| Compound | Symmetry | lab value | Theory | Energy of formation [eV/atom] |
|---|---|---|---|---|
| Ge2 La1 Nb1 O8 | I4̄m2, No. 119 | - | GGA-PBEsol | -2.28 |
| H2 Li1 N1 | P4̄2₁m, No. 113 | H2 Li1 N1 (tetragonal, I-4): formation enthalpy -180 kJ/mol | RPA@r2SCAN | -0.48 |
| Cu1 Ir1 Zr4 | Cmmm, No. 65 | - | MACE-MPA-0 (machine-learned potential) | -0.39 |
| CdHgZn5O7 | R3m | - | MACE-MPA-0+D3(BJ) (machine-learned potential) | -1.30 |